Calculated properties

1. 4H-carborundum, complex formed by a C-on-Si antisite and a Sc-on-Si substitution, 4H polytype, charge 0, spin 1/2, on the hexagonal site of Si and the quasi-cubic site of Si, about Cs symmetry, nucleus: C with 1 C at 1.41 Å, 2 Si at 1.91 Å and 1 Sc at 2.23 Å, 3.31 Å from the atom with the most spin: DD-PBE0 on HSE06 geometries isotropic ¹³C hyperfine coupling a 6.66 MHz, axial ¹³C hyperfine coupling b (A∥ = a + 2b) 5.89 MHz, net spin on the atom (in its Voronoi cell) 0.054 electrons
2. carbon in #227, Ni on a lattice site, charge +1, spin 1/2, about C2v symmetry, nucleus: C with 4 C at 1.52 to 1.56 Å, 2.47 Å from the atom with the most spin, mean of 4 alike: PBEsol on HSE06 geometries isotropic ¹³C hyperfine coupling a -6.44 MHz, axial ¹³C hyperfine coupling b (A∥ = a + 2b) 0.76 MHz, net spin on the atom (in its Voronoi cell) 0.001 electrons